| formula | space group | case | functional | result |
|---|---|---|---|---|
| antifluorite K₂O | - | - | LDA | calculated smallest direct gap 2.689 eV |
| rhombohedral Ba₂CuAl₂ | R3̄m | - | GGA-PBEsol | density of states within about 0.2 eV of the Fermi level 0.884 states/eV per atom; elastic constant C11 71.96 GPa; elastic constant C12 19.76 GPa; elastic constant C13 2.22 GPa; elastic constant C33 29.96 GPa; elastic constant C44 -6.53 GPa |
| monoclinic Sr₄GeTeI₂ | P2/m | +1.5% uniaxial strain along [100] | HISS | volume 39 Å³ per atom |
| tetragonal Cd₃Cu | P4/mmm | - | MS0 | volume 18 Å³ per atom |